Calculated properties

(110) HgZn<sub>2</sub>Te<sub>2</sub>Se surface (Cmc2<sub>1</sub>) by r2SCAN+rVV10 → ionisation energy 5.50 eV
scandium ruthenium silicide (Sc<sub>3</sub>RuSi<sub>3</sub>) (Pnma), (001) surface plane by r²SCAN → surface energy 1.48 J/m^2
half-Heusler NbCoSb (F-43m) by r²SCAN → theoretical energy gap 0.00 eV
copper cobalt oxide (Cu<sub>2</sub>CoO<sub>4</sub>) (Fd-3m) by r2SCAN+U → largest site-resolved magnetic moment 2.28 Bohr magnetons, μ_0M_s 0.17 T, magnitude of the spin polarization at the Fermi level 12 %, ferromagnetic stabilization energy relative to the lowest competing magnetic order -107 meV per magnetic atom
CsTa(PO4)2 (C2/m) by HSE → theoretical energy gap 5.16 eV
intermetallic In<sub>2</sub>SnBi<sub>2</sub> (P-1) by r2SCAN+rVV10 → volume per atom 29.8 A^3/atom
Ge<sub>4</sub>Te<sub>3</sub>S (Pc) by r2SCAN+rVV10 → net magnetization 0.00 μB per atom
NiAs-type scandium monotelluride (P6<sub>3</sub>/mmc) by r2SCAN+D4 → B<sub>0</sub> 69 GPa
SrPrMgRuO<sub>6</sub> (Pc) by HSE (remark: 4f levels left out) → theoretical energy gap 2.47 eV
La3Mn4Sn4 (Immm), u: 5.0, double counting: fixed, bands: pbesol, kelvin: 600 by PBEsol+DMFT at 600 K with U = 5 eV and a fixed double counting, paramagnetic → E<sub>g</sub> (DMFT, paramagnetic) 0.0 eV, largest persistent on-site moment along one axis in the paramagnetic DMFT solution 3.73 Bohr magnetons, largest DMFT instantaneous on-site magnetic moment (z component) 3.84 Bohr magnetons
aluminum chromium oxide (Al<sub>3</sub>CrO<sub>6</sub>) (R3) by r2SCAN+U → B<sub>0</sub> 250 GPa
barium gadolinium zinc germanide (BaGdZn<sub>2</sub>Ge<sub>2</sub>) (P-3m1), (01-12) surface plane by r²SCAN → work function 3.15 eV
calcium germanide (Ca<sub>3</sub>Ge) (Pm-3m) by the RPA on formation and cohesion (on r2SCAN's orbitals) → cohesive energy E<sub>coh</sub> from ACFDT-RPA 2.42 eV atom⁻¹, energy of formation from the elements within the RPA -0.291 eV atom⁻¹
(100) titanium tritelluride surface (P2<sub>1</sub>/m) by r2SCAN+rVV10 → surface energy 0.26 J/m^2
beta-dipotassium sulfate by r²SCAN → formation enthalpy -2.05 eV atom⁻¹ [experiment: formation enthalpy -1431 kJ/mol (298 K)]
V<sub>4</sub>Al<sub>2</sub>CN (P-3m1) by r²SCAN → volume per atom 11.7 A^3/atom